* AlBeMgCuS<sub>4</sub> (P2<sub>1</sub>/c, monoclinic): r2SCAN depth of the hole polaron level 0.49 eV, E<sub>ST</sub>(h⁺) 0.22 eV
* Ni<sub>15</sub>MgLa<sub>47</sub>N (Cm, monoclinic): r2SCAN (remark: the magnetic order is undecided) maximum atomic magnetic moment μ<sub>max</sub> 0.08 μB, saturation magnetic polarisation J<sub>s</sub> 0.00 T, unsigned degree of spin polarisation at E<sub>F</sub> 1 %